With HSEsol, we obtain for HfZrSn2O8 (C222, orthorhombic) a computed E_g of 4.81 eV.
With revTPSS, we obtain for Al2AsSb (R3m, rhombohedral) a CBM effective mass of 0.12 m₀.